First-principles data

a free-standing (001) film of 6 cation layers cut from β (C2/m) Ga2O3, indexed on a 12.2 × 3.0 × 5.8 Å cell, 2×1 cell, with 1 × (O replaced by 2 Cl) on each face per 37 Å² cell by r2SCAN+rVV10 (remark: not checked against measurements; the k-mesh can miss a band edge) → EA (bulk band edge, mean of both faces) 5.51 eV
free-standing Hf0.5Zr0.5O2 slab (parent phase: polar orthorhombic Pca21, orientation: (011), cation layers: 8), polarization along c, alternating Hf and Zr planes, 1 O replaced by NH per 37 Å² cell on each surface by HSE06 on r2SCAN+rVV10 geometries (remark: not checked against measurements; it may have no barrier to the lower form; sensitive to the arrangement of H; only metastable; the k-mesh can miss a band edge) → electron affinity from the bulk CBM at the positive polar surface 0.51 eV, electron affinity χ of the negatively poled surface, referenced to the bulk conduction band minimum 1.72 eV
a free-standing (100) film of 6 cation layers cut from cubic (fluorite, Fm-3m) CeO2, with 1 × (O added as a peroxide) on each face per 29 Å² cell by one-shot HSE06 on r2SCAN+rVV10 orbitals and geometries (remark: not checked against measurements; one-shot gaps come out too wide in this compound; the k-mesh can miss a band edge) → mean electron affinity of the two faces 3.93 eV, calculated bandgap (counting any surface states) 3.61 eV
free-standing ZrO2 slab (parent phase: polar orthorhombic Pca21, orientation: (011), cation layers: 6), polar c axis, bare surfaces by HSE06 on r2SCAN+rVV10 geometries (remark: not checked against measurements; it may have no barrier to the lower form; only metastable; the k-mesh can miss a band edge) → electron affinity from the bulk CBM at the positive polar surface 1.11 eV, electron affinity χ of the negatively poled surface, referenced to the bulk conduction band minimum 2.28 eV
antipolar Pbca HfO2 (010) slab in vacuum (6 cation layers), HF adsorbed on both surfaces at 2 per 50 Å² each, indexed to lattice parameters 10.0, 5.2 and 5.0 Å by one-shot HSE06 on r2SCAN+rVV10 orbitals and geometries (remark: not checked against measurements; sensitive to the arrangement of H; the k-mesh can miss a band edge) → EA (bulk band edge, mean of both faces) 2.44 eV
free-standing α-PbO2-type (Pbcn) TiO2(001) slab with 6 cation layers, 2 HF adsorbed per side per 50 Å², (2×1) surface unit cell, indices of the 4.5 × 5.5 × 4.9 Å bulk cell by one-shot HSE06 on r2SCAN+rVV10 orbitals and geometries (remark: not checked against measurements; sensitive to the arrangement of H; one-shot gaps come out too wide in this compound; the k-mesh can miss a band edge) → mean electron affinity of the two faces 4.05 eV, calculated bandgap (counting any surface states) 4.67 eV